Simulation summary

| Compound | Space group | System | Theory | Lattice constant a [Å] | Lattice constant b [Å] | Lattice constant c [Å] | Mean distance from the doped site to its 4 nearest neighbours [Å] | Change in volume per atom [%] |
|---|---|---|---|---|---|---|---|---|
| GaAl5Sb6 | Cm, No. 8 | Te_Sb center (site 2 of 6), 16.7% Te doping | GGA-PBEsol | 18.59 | 4.440 | 8.872 | 2.734 | 1.201 |